NbVN2 in Imm2, (100) facet, slab thickness = 5.7 Å; DFT (PBEsol); surface energy σ 3.18 J/m²
BaCaPb in P4/nmm, (101) facet, slab thickness = 8.9 Å; rev-vdW-DF2; surface energy σ 0.79 J/m²
ZrRhAu in I4mm, (110) surface, 12.1 Å film; r2SCAN meta-GGA; surface energy σ 1.45 J/m²
In4Sn5 in C2/m, (010) surface, 7.2 Å film; HSE06 hybrid DFT (remark: doubtful: it includes the strain energy of another functional's geometry); surface energy σ 0.34 J/m²
YSc2Al in P4mm, (110) surface, 7.0 Å film; BEEF-vdW (remark: doubtful: it includes the strain energy of another functional's geometry); surface energy σ 1.16 J/m²
CaMgY2 in P4/mmm, (110) surface, 10.6 Å film; vdW-DF3-opt2 (remark: doubtful: it includes the strain energy of another functional's geometry); surface energy σ 0.89 J/m²
Heusler ThAu2In, (110) facet, slab thickness = 5.0 Å; PET-OMat-S (machine-learned potential); surface energy σ 0.93 J/m²
Pd2Au in C2/c, (001) facet, slab thickness = 11.6 Å; PET-MAD-S 1.6 (machine-learned potential); surface energy σ 1.23 J/m²
GdCu2Ge2 in I4/mmm, (100) facet, slab thickness = 6.0 Å; PET-OMat-S (machine-learned potential); surface energy σ 1.52 J/m²
RuSn in Pm-3m, (110) facet, slab thickness = 4.5 Å; optB88-vdW (remark: doubtful: it includes the strain energy of another functional's geometry); surface energy σ 1.10 J/m²
CaLaIrCu in Amm2, (010) facet, slab thickness = 10.1 Å; PET-OMat-S (machine-learned potential); surface energy σ 0.97 J/m²
InGa3N4 in I-42m, (100) surface, 9.3 Å film; HISS (remark: doubtful: it includes the strain energy of another functional's geometry); surface energy σ 2.54 J/m²
LaNi2BiSb in P4/nmm, (100) facet, slab thickness = 6.8 Å; MACE-MPA-0 (machine-learned potential); surface energy σ 0.75 J/m²
CaIn2Ir4Ge4 in I-42m, (100) facet, slab thickness = 10.3 Å; vdW-DF3-opt1 (remark: doubtful: it includes the strain energy of another functional's geometry); surface energy σ 1.96 J/m²
ScZr2Bi in Cmcm, (001) facet, slab thickness = 8.5 Å; PET-OMat-S (machine-learned potential); surface energy σ 1.23 J/m²
Mg6RhAg2 in P-3m1, (0001) facet, slab thickness = 8.7 Å; r2SCAN meta-GGA; surface energy σ 0.96 J/m²